DFT results

PET-OMat-S (machine-learned potential) run on NaTlS (P3m1) finished: cell volume per atom = 29 A^3/atom
optB88-vdW run on CoPb2 (I4/mcm) finished: cell volume per atom = 21 A^3/atom